Formula, Symmetry, Functional, Remark, "E_mix (ref. CaCdGe and CaCdSi, both P4/nmm) [meV/atom]"
Ca4Cd4Si3Ge, I4mm, BEEF-vdW, doubtful: it includes the strain energy of another functional's geometry, 0.581